Simulation summary

r2SCAN meta-GGA predicts that Ge at the Mo(110)/TiN(111) coincidence interface with Ti-terminated TiN (0.98 nm² of interface per solute atom, surface cell ratio 14:13, relative rotation 0.8°, residual TiN strain 0.2% / -2.7%) (remark: not checked against measurements; an idealized interface, with no sites tried inside the TiN) has a fracture-surface segregation energy of a solute from a substitutional site in bulk Mo to the TiN fracture surface, negative if bound of -0.89 eV.
r2SCAN meta-GGA gives Nb at the coincidence-site interface formed by joining Mo(110) to Ti(0001) (A = 1.05 nm² per solute, coincidence lattice of 15:14 surface meshes, azimuthal rotation 0.4°, Ti strained by 1.4% and -0.6%) (remark: not checked against measurements; an idealized interface, with no sites tried inside the Ti; the partner has distorted; may depend strongly on the coverage; the host has moments that may be an artifact) a free-surface segregation energy of a solute from a substitutional site in bulk Mo to the Mo fracture surface (negative if bound) of -0.19 eV.
r2SCAN meta-GGA predicts that Mg solute at the Σ11 (113)/[1$\bar{1}$0] symmetrical tilt grain boundary of bcc Mo (area per solute atom of 0.99 nm²) (remark: not checked against measurements) has a segregation energy to the free surface, referenced to a substitutional solute in bulk Mo, without solute migration to another surface site after cleavage (negative favours segregation) of -1.69 eV.
r2SCAN meta-GGA predicts that interfacial Mn in the Mo(110)/N-TaN(0001) coincidence interface (N-terminated TaN, WC structure type) (1.05 nm² of interface per solute atom, surface cell ratio 15:14, relative rotation 0.4°, residual TaN strain 1.4% / -0.7%) (remark: not checked against measurements; an idealized interface, with no sites tried inside the TaN; the fracture surfaces are metastable) has a fracture-surface segregation energy of a solute from a substitutional site in bulk Mo to the TaN fracture surface, negative if bound of -1.99 eV.